Calculated properties

Compound, Symmetry, Theory, ΔH_f [eV/atom], expt.
CdP₈Sn, "P-1, triclinic", r2SCANh, -0.01, -
CaHgSi, "F-43m, cubic", r2SCAN+rVV10, -0.33, -
N₃Ti₄, "Pm-3m, cubic", r2SCAN meta-GGA, -1.67, -
Ge₂O₃Rb₂, "R-3m, rhombohedral", r2SCAN+rVV10, -1.60, -
MoRuB4, Pmmn, r2SCAN meta-GGA, -0.36, -
H₃PtRa, "I4/mmm, tetragonal", r2SCAN+rVV10, -0.61, -
CoNb₄Ni, "P4/mcc, tetragonal", r2SCAN meta-GGA, -0.13, -
C₂HfTi, "R-3m, rhombohedral", r2SCAN meta-GGA, -0.99, -
N₂OSrW, "Pna2₁, orthorhombic", rev-vdW-DF2, -1.57, -
Co₂InNb₂Sb, "P-4m2, tetragonal", r2SCAN+rVV10, -0.27, -
La2Be3SiB4O14, P1, r2SCAN meta-GGA, -3.04, -
BiCdIO₂, "Pnma, orthorhombic", HSE06+D3, -1.04, -
MnS₂Zn, "Pna2₁, orthorhombic", HSE06 hybrid DFT, -1.08, -
CaTi3N4, R-3m, r2SCAN meta-GGA, -1.78, -
Al₂B₈Co₇Fe₂, "Immm, orthorhombic", r2SCAN meta-GGA, -0.30, -
Ra2TiSi2O8, P4bm, r2SCAN meta-GGA, -3.25, -
Bi₂MgO₉PbTi₂, "Cm, monoclinic", HSE06 hybrid DFT, -2.17, -
Bi₃Hf₆Ir₆PdPt₂Sb₆Sc₃, "Imm2, orthorhombic", r2SCAN meta-GGA, -0.99, -
Al₄S₅Se, "C2, monoclinic", HSE06 hybrid DFT, -1.12, -
Cs₂NaO₉P₃, "R3, rhombohedral", r2SCAN meta-GGA, -2.41, -
AlGaH₂Nb₂Ti₄, "I4/mmm, tetragonal", DFT (PBEsol), -0.39, -
CuMgNaS₄Si, "Pc, monoclinic", r2SCAN meta-GGA, -1.07, -
B₄MnTh, "Pbam, orthorhombic", r2SCAN meta-GGA, -0.55, -
MgGe3Se4, R3, B3LYP, -0.48, -
KNaGa2BiSb7, Pmn21, r2SCAN meta-GGA, -0.26, -
SnO (tin(II) oxide), "P6₃mc, hexagonal", r2SCAN meta-GGA, -0.97, "SnO (romarchite, P4/nmm): formation enthalpy = -285.8 kJ/mol"
RuSiSe, Pmn21, r2SCAN meta-GGA, -0.42, -
O₆Sr₄Ta, "I4/mcm, tetragonal", r2SCAN meta-GGA, -3.00, -
Cu₁₂MgO₁₆Y₂, "Fm-3, cubic", r2SCAN+U, -1.37, -
NaO₈Rb₂TlZn₆, "P2₁, monoclinic", r2SCAN meta-GGA, -1.46, -
Be₄Ni₄P, "R3m, rhombohedral", r2SCAN meta-GGA, -0.43, -
O₈W₃Zn₂, "R-3m, rhombohedral", r2SCAN+U, -1.85, -